First-principles data

formula  symmetry  case  method  theoretical band gap [eV]
Ba2AlTaO6  Fm-3m, cubic  pressurized to 2 GPa  mTASK  4.86